When a Pd-on-Co substitution in Sc$_2$RuCo [P4/mmm, tetragonal] (substitution level 1/8) is calculated with r²SCAN, the density of states within about 0.4 eV of the Fermi level is 0.535 states/eV per atom.